DFT results

When an O atom (bonded to 1 Ga and 3 Zn; to 2 Ga and 2 Zn without the defect; 2.93 Å from the defect) at an O vacancy holding one H (charge -1; as H on metal; the missing O was bonded to 1 In and 2 Zn; nearest metals Zn at 1.2 Å, In at 1.9 Å, Zn at 2.1 Å, Ga at 3.1 Å and Zn at 3.7 Å) in low-density non-crystalline InGaZnO4 (mass density 5.53 g/cm³) is calculated with DFT (r2SCAN) (remark: such values missed their lab check; a learned potential made the glass; metals trap two of the electrons, and in HSE06 such forms are almost never as stable as charge +1; includes a lasting rearrangement of the glass), the C_Q(¹⁷O) is 2.31 MHz and the ηQ is 0.66.